Calculated properties

* H-covered GaP(001)-2×2, neutral Al atom on Ga's site, one H on each dimer, 1.18 nm² cell: HSE06-D3(BJ)//r2SCAN+rVV10 (remark: r2SCAN+rVV10 missed its lab check) segregation energy from the tenth atomic layer to the second atomic layer (negative if favourable) 0.03 eV, segregation energy from the tenth atomic layer to the fourth atomic layer (negative if favourable) -0.01 eV, segregation energy from the tenth atomic layer to the sixth atomic layer (negative if favourable) 0.00 eV, segregation energy from the tenth atomic layer to the eighth atomic layer (negative if favourable) 0.00 eV